DFT results

We ran HSE06 on the (110) facet of ZnTiN2 (zinc titanium nitride) (space group I-42d) (terminated by ZnTiN2 over ZnTiN2, from the bulk band edges) and found that its electron affinity is 2.46 eV.